Calculations on a substitutional manganese atom in cubic diamond (carbon) (net charge -1 e) with r2SCAN yield a Mn displacement from the ideal lattice site of 0.00 Å.